With HSE, we obtain for a Ti atom occupying an Al lattice site adjacent to a Si atom occupying an Al lattice site in aluminum nitride (charge -1, spin 3/2, about C1 symmetry, nucleus: Al with 4 N at 1.85 to 1.91 Å, 5.24 Å from the atom with the most spin) (remark: the isotropic part lacks core polarization) an aluminum-27 A-tensor principal value closest to zero of 17.1 MHz, an intermediate-magnitude principal component of A(²⁷Al) of 17.3 MHz and a largest-magnitude principal value of the ²⁷Al hyperfine tensor of 19.7 MHz.

With HSE, we obtain for a Si atom occupying an Al lattice site adjacent to a C atom occupying an O lattice site in α-alumina (#167) (charge 0, spin 1/2, about C1 symmetry, nucleus: Al with 5 O at 1.86 to 2.04 Å and 1 C at 2.00 Å, 2.0 Å from the atom with the most spin) (remark: the isotropic part lacks core polarization) an aluminum-27 A-tensor principal value closest to zero of 27.5 MHz, an intermediate-magnitude principal component of A(²⁷Al) of 27.9 MHz and a largest-magnitude principal value of the ²⁷Al hyperfine tensor of 43.0 MHz.

With HSE, we obtain for Al on Si's site next to interstitial H in ZrSiO4 (I41/amd) (charge -1, spin 1/2, about C1 symmetry, nucleus: Al with 4 O at 1.71 to 1.78 Å, part of the defect, 3.86 Å from the atom with the most spin) (remark: this charge is never the stable one; the isotropic part lacks core polarization) an aluminum-27 A-tensor principal value closest to zero of 2.83 MHz, an intermediate-magnitude principal component of A(²⁷Al) of 2.90 MHz and a largest-magnitude principal value of the ²⁷Al hyperfine tensor of 4.33 MHz.